DFT results

At the isotropic Eliashberg theory in r²SCAN level, BeHfTe (Cmcm, no. 63) shows a superconducting critical temperature Tc from the isotropic Eliashberg equations of 0.0 K.
At the isotropic Eliashberg theory in r²SCAN level, ordered YSe0.75S0.25 (P4/mmm, no. 123) (spin-orbit: if heavy) shows a superconducting critical temperature Tc from the isotropic Eliashberg equations of 6.1 K.
At the isotropic Eliashberg theory in r²SCAN level, Ti3NbN4 (Pm-3m, no. 221) shows a superconducting critical temperature Tc from the isotropic Eliashberg equations of 22.8 K.
At the isotropic Eliashberg theory in r²SCAN level, ScRh3Ga2 (Cmmm, no. 65) shows a superconducting critical temperature Tc from the isotropic Eliashberg equations of 0.0 K.
At the isotropic Eliashberg theory in r²SCAN level, In3S4 (C2/m, no. 12) (spin-orbit: if heavy) shows a superconducting critical temperature Tc from the isotropic Eliashberg equations of 3.0 K.
At the isotropic Eliashberg theory in r²SCAN level, Ge2Mo2N5 (P63/mmc, no. 194) shows a superconducting critical temperature Tc from the isotropic Eliashberg equations of 0.4 K.
At the isotropic Eliashberg theory in r²SCAN level, NdTh (R-3m, no. 166) shows a superconducting critical temperature Tc from the isotropic Eliashberg equations of 5.3 K.
At the isotropic Eliashberg theory in r²SCAN level, Mg7B10O2 (R-3m, no. 166) (spin-orbit: if heavy) shows a superconducting critical temperature Tc from the isotropic Eliashberg equations of 13.2 K.
At the isotropic Eliashberg theory in r²SCAN level, Y3ZrO (Pm-3m) shows a superconducting critical temperature Tc from the isotropic Eliashberg equations of 0.9 K.
According to isotropic Eliashberg theory in PBEsol, Pd6PH3 (P4mm, no. 99) has a superconducting critical temperature Tc from the isotropic Eliashberg equations of 0.4 K.
According to isotropic Eliashberg theory in PBEsol, Na2LiMgB6C6 (P312) has a superconducting critical temperature Tc from the isotropic Eliashberg equations of 21.6 K.
According to isotropic Eliashberg theory in r²SCAN, ZrMoGe (Cmce) has a superconducting critical temperature Tc from the isotropic Eliashberg equations of 5.6 K.